First-principles data

Formula  Case  Theory  Calculated electronic band gap [eV]
tetragonal perovskite lead(II) titanate  uniaxially strained by +1.6% along [110]  GW (G₀W₀@LDA)  3.13